With DFT (PBEsol), we obtain for Ge3 Pb1 (Cm, No. 8) (remark: without LO-TO splitting) a maximum zone-center phonon frequency (no LO-TO splitting) of 256 cm⁻¹.

With mBJ, we obtain for aluminum niobate (P-4m2, No. 115) (at 2 GPa) (remark: doubtful) a hole eff. mass (directional harmonic avg.) of 1.212 mₑ.

With TPSS, we obtain for HfZr2N3 (C2/m) (-1% uniaxial strain along [001]) an average DOS within approximately ±0.4 eV of the Fermi level of 0.320 states/eV per atom.

Calculations on Ta3NbC4 (Cmmm) with MS2 yield a ΔHf of -0.55 eV/atom.

With DFT (r2SCAN), we obtain for delta3-molybdenum mononitride (+0.8% biaxial strain in the (0001) plane) a strain component in the direction normal to (0001) of -0.486 %.

Calculations on iron antimonate (F222, No. 22) (+2.4% biaxial strain in the (100) plane, other dimensions held) with DFT (PBE) yield a net spin moment of 0.00 Bohr magnetons per atom.

Calculations on Ag1 Au2 Sn1 (P-6m2, No. 187) with DFT (PBEsol) yield an average DOS within approximately ±0.2 eV of the Fermi level of 0.489 states/eV per atom and a mean magnitude of the group velocity on the Fermi surface of 7.972 10⁵ m/s.

Calculations on a 2D sheet of S4 Se2 Ta3 with DFT (r2SCAN) yield a work function of 5.83 eV.

With DFT (r2SCAN), we obtain for Pt1 Ru1 (P-6m2, No. 187) (+1.5% biaxial strain in the (11-20) plane) a calculated band-gap energy of 0.00 eV.

With PET-OMat-S (machine-learned potential), we obtain for ordered ZnS0.5Se0.5 (Pmn21, No. 31) a ΔHf of -0.75 eV/atom.

With DFT (PBE), we obtain for Co2SbAsS2 (P21) (+0.8% biaxial strain in the (001) plane) a unit-cell edge length a of 5.762 Å, a lattice constant b of 5.766 Å, a lattice parameter c of 5.710 Å, a calculated density of 6.630 g/cc, a mean nearest-neighbor separation of 2.344 Å and a shortest center-to-vertex distance in the As coordination polyhedron of 2.393 Å.

Calculations on Sb3 Sc1 Se1 Te5 (Cm, No. 8) with PBE+D3(BJ) (remark: doubtful) yield a CBM effective mass of 0.32 mₑ.